DFT results

Within r2SCAN+rVV10, tricarbonyl(trimethylenemethane)ruthenium adsorbed on a full inhibitor layer of acetone (bound by acetone → C3H5O* + ½ H2; 3.4 per nm²) on pristine TiN(100) (1.78 nm² of surface per supercell) (remark: its electronic state is in doubt) is found to have a shortest O–Ti distance between the molecule and the surface (O in the molecule, Ti in the surface) of 2.30 Å, a precursor Ru height above the top non-hydrogen atom of the undisturbed layer of 1.7 Å and a net QTAIM (Bader) charge of the adsorbed species of -0.04 e.

(cyclopentadienyl)trimethoxohafnium adsorbed on bare C54-TiSi2(001) (1.57 nm² cell) was studied in r2SCAN+rVV10 (remark: the slab has a lower form), where its shortest O–Ti distance between the molecule and the surface (O in the molecule, Ti in the surface) equals 1.96 Å, its shortest Hf–Si distance between the molecule and the surface (Hf in the molecule, Si in the surface) equals 2.79 Å, its adsorption-induced elongation of the molecule's longest-stretched Hf-O bond equals 14 % and its net QTAIM (Bader) charge of the adsorbed species equals -0.32 e.